Calculated properties

* Cs2AgCuBr6 (I4/mmm), (100) face, 11.1 Å thick layer: GGA-PBEsol work function 6.1 eV
* Au3Sb2, (0001) film, about 8 Å thick, with Ni for the outermost Au: HISS work function 4.5 eV
* FeAs4 (C2/m), (001) face, 13.9 Å thick layer: r²SCAN work function 4.9 eV
* CaYS2, (110) film, about 11 Å thick ({100} on the underlying cubic axes), with Cd for the outermost Ca: AM05 (remark: doubtful) work function 2.8 eV
* ScAuIn (P-6m2), (11-20) face, 11.6 Å thick layer: GGA-PBEsol work function 4.3 eV
* Pd2AuIn2, (100) thin film, approximately 11 Å thick, indexed in the ordered unit cell, with Cu on the outermost In sites: r²SCAN work function 4.4 eV
* MoCr4 (I4/m), (100) face, 9.7 Å thick layer: DFT-LDA work function 4.6 eV
* MgY2S3, (100) film, about 8 Å thick ({110} on the underlying cubic axes): GGA-PBEsol work function 3.0 eV